With r2SCAN on HSE06 geometries, we obtain for a pair made of chlorine replacing oxygen and aluminum replacing zirconium (Cl_O–Al_Zr) in monoclinic zirconia (charge -1, spin 1/2, on the O site with 3 Zr at a mean 2.09 Å, about C1 symmetry, nucleus: Zr with 7 O at 2.05 to 2.31 Å, 5.65 Å from the atom with the most spin) (remark: hardly checked against measurements for such a metal; much of the isotropic part may be the PAW potential's error; the isotropic part is numerically unsure by about 3 MHz; the orbital term is left out, and may be large; the isotropic part lacks core polarization; in a test radical the isotropic part was over 25% off the all-electron value) an isotropic ⁹¹Zr HFCC of -5.40 MHz.

Calculations on a pair made of strontium replacing hafnium and scandium replacing hafnium (Sr_Hf–Sc_Hf) in HZO in Pc, #7 (polar orthorhombic phase, Hf and Zr in alternate (001) planes, charge 0, spin 1/2, about C1 symmetry, nucleus: Zr with 7 O at 2.01 to 2.29 Å, 4.04 Å from the atom with the most spin) with HSE06 hybrid DFT (remark: a lower, rearranged state exists; the isotropic part is numerically unsure by about 3 MHz; the isotropic part lacks core polarization) yield an isotropic ⁹¹Zr HFCC of -19.1 MHz.